First-principles data

1. Cs₂ZrF₆ (cesium hexafluorozirconate) (P3̄m1), element: F, temperature: 800, vacancies: 0: PET-MAD, by classical dynamics (remark: an upper limit) log10 of the F tracer diffusivity D* (or its upper limit) from 800 K MD simulations of the pristine crystal with a universal ML force field -8.34 cm²/s, log10 of the F-ion conductivity (or its upper bound) at 800 K in the defect-free crystal from MD with a universal machine-learning potential -3.49 S/cm